First-principles data

1. triclinic WO3 (P-1): HSE06 calculated Eg 2.59 eV [observed: band gap = 2.6 eV (δ (triclinic), before transition to ε phase near -40 C)]
2. InSc2Al4N7 (R3m): GW (G0W0 from HSE06) calculated Eg 3.02 eV
3. YGaF6 (Fm-3m): HSE06 calculated Eg 8.97 eV
4. CaLa2O4 (Cmcm): TASK calculated Eg 4.07 eV
5. phosphorus (P4_2/mnm): PBEsol+D3 calculated Eg 0.00 eV [observed: P (black phosphorus, Cmce): band gap = 0.3 eV (direct)]
6. KAlSe2 (I-42d), at 2 GPa: MN15 calculated Eg 5.04 eV
7. In4BNAs4 (R3m), on the lattice of In4BNP4: HSE06 calculated Eg 0.00 eV
8. ordered Mg0.5Cd0.5Se (P-4m2): DD-r2SCANH calculated Eg 2.83 eV